crystal	symmetry	theory	remark	mixing energy relative to KI and CsI in the Fm-3m structure [meV per atom]
cubic CsK3I4	Pm-3m	r2SCAN+D3(BJ)	doubtful: it includes the strain energy of another functional's geometry	32.06
tetragonal CsKI2	P4/mmm	PBEsol+D3	doubtful: it includes the strain energy of another functional's geometry	31.64